Computed values

With r2SCAN+rVV10, we obtain for Fe incorporated on the Sb sublattice (next to 3 Se and 3 Te) in Sb2Se2Te (space group No. 160) (1 in 14) an a-axis length of 4.097 Å, a c lattice constant of 29.66 Å, a ⟨d⟩ from the doped site to its 6 NNs of 2.734 Å and a per-atom volume change ΔV/V_0 of -1.197 %.

With r2SCAN, we obtain for Hf incorporated on the Ti sublattice (14-fold site) in ZnCo4Ti3 (space group No. 166) (1 in 12) an a-axis length of 4.170 Å, a c lattice constant of 20.49 Å, a ⟨d⟩ from the doped site to its 14 NNs of 2.766 Å and a per-atom volume change ΔV/V_0 of 1.330 %.

With r2SCAN+D3(BJ), we obtain for P incorporated on the S sublattice (site 2 of 4) in ordered HfSSe0.25Te0.75 (space group No. 156) (1 in 12) an a-axis length of 3.754 Å, a c lattice constant of 24.90 Å, a ⟨d⟩ from the doped site to its 3 NNs of 2.540 Å and a per-atom volume change ΔV/V_0 of -1.155 %.

With r2SCAN, we obtain for Co3Ni3Si4 (space group Pmm2) an a-axis length of 3.783 Å, a b of 4.746 Å and a c lattice constant of 6.542 Å.

With r2SCAN, we obtain for Ba2MgH6 (space group Fm-3m) an a-axis length of 8.090 Å.

Calculations on Ga3PdLa3Ge2 (space group No. 189) with r2SCAN yield an a-axis length of 7.332 Å and a c lattice constant of 4.406 Å.

Calculations on Hf substituting for Zr (site 2 of 2) in Zr4AuC2As (space group P-6m2) (1 in 16) with r2SCAN yield an a-axis length of 3.419 Å, a c lattice constant of 13.20 Å, a ⟨d⟩ from the doped site to its 3 NNs of 2.317 Å and a per-atom volume change ΔV/V_0 of -0.214 %.

Calculations on Co5Ir (space group No. 189) with r2SCAN yield an a-axis length of 4.400 Å and a c lattice constant of 4.086 Å.

With HSE06, we obtain for W substituting for Si in Mg2SiO4 (space group Cmc21) (1 in 10) an a-axis length of 2.791 Å, a b of 9.421 Å, a c lattice constant of 9.420 Å, a ⟨d⟩ from the doped site to its 6 NNs of 2.019 Å and a per-atom volume change ΔV/V_0 of 2.334 %.

Calculations on Mg incorporated on the In sublattice (site 4 of 5) in GaIn5P2Sb4 (space group No. 25) (1 in 10) with r2SCAN yield an a-axis length of 4.348 Å, a b of 4.406 Å, a c lattice constant of 19.16 Å, a ⟨d⟩ from the doped site to its 4 NNs of 2.771 Å and a per-atom volume change ΔV/V_0 of -0.657 %.

Calculations on Ge incorporated on the As sublattice in ordered In0.75Al0.25P0.5As0.5 (space group No. 38) (1 in 8) with r2SCAN yield an a-axis length of 4.145 Å, a b of 8.327 Å, a c lattice constant of 11.90 Å, a ⟨d⟩ from the doped site to its 4 NNs of 2.570 Å and a per-atom volume change ΔV/V_0 of 0.169 %.

With r2SCAN, we obtain for CuAuY2Si2 (space group No. 187) an a-axis length of 4.184 Å and a c lattice constant of 7.809 Å.

Calculations on B8 AlP with r2SCAN yield an a-axis length of 3.598 Å and a c lattice constant of 5.708 Å.

With r2SCAN, we obtain for Zn incorporated on the Au sublattice (next to 10 Mg) in Au3Mg5 (space group No. 140) (8.33% Zn) an a-axis length of 10.57 Å, a c lattice constant of 5.381 Å, a ⟨d⟩ from the doped site to its 10 NNs of 2.955 Å and a per-atom volume change ΔV/V_0 of 0.277 %.

Calculations on Pt incorporated on the Cu sublattice in Cu2SrO2 (space group No. 141) (1 in 12) with r2SCAN yield an a-axis length of 5.484 Å, a c lattice constant of 9.782 Å, a ⟨d⟩ from the doped site to its 2 NNs of 2.051 Å and a per-atom volume change ΔV/V_0 of 0.775 %.

With r2SCAN, we obtain for Co incorporated on the Pd sublattice in a sheet of PdF4 (1 in 4) an a-axis length of 4.648 Å, a b of 5.404 Å, a geometric thickness (center to center of the outermost atoms) of 3.145 Å, a ⟨d⟩ from the doped site to its 6 NNs of 1.879 Å and an areal strain based on area per atom of -0.083 %.